Calculated properties

crystal & symmetry & system & functional & result \\
\hline
KNaFe$_4$As$_4$ & Cmmm, #65 & magnetic ordering: ferromagnetic & PBE & net spin moment 0.32 Bohr magnetons per atom \\
Sr2HfTiO6 & P4/mbm & - & SevenNet-l3i5 (machine-learned potential) & volume 13.1 Å^3/atom \\
Co3GaN & Pm-3m & - & AM05 & net spin moment 0.44 Bohr magnetons per atom \\
Co4HfZrSi4 & C2/m & -1% biaxial strain in the (010) plane & PBEsol & volume 12.9 Å^3/atom \\
C & - & isolated sheet & LDA & min. optical phonon freq. at Γ (imag. as negative) 835.1 1/cm \\
Co$_2$GaSn & P4/mmm, #123 & at 6 GPa & PBE & a-axis lattice constant 2.995 Å; lattice constant c 5.963 Å; ρ$_{calc}$ 9.507 g/cm3; average distance from each atom to its closest neighbor 2.561 Å; shortest Sn–neighbor distance in the first coordination shell 2.653 Å; longest Sn bond length in the first coordination shell 2.995 Å \\
GeSi$_3$O$_8$ & C2/m, #12 & ε$_{biax}$ = +1% in the (001) plane & PBEsol & hole effective mass m$_h$* harmonically averaged over directions 1.261 m₀; strain energy 2.634 meV atom⁻¹; average in-plane stress (tensile positive) 5.220 GPa \\
Pb$_4$TeSe$_3$ & Pm$\bar{3}$m, #221 & -1.2% [111] uniaxial strain & GFN1-xTB (tight binding) & volume 27.1 Å^3/atom \\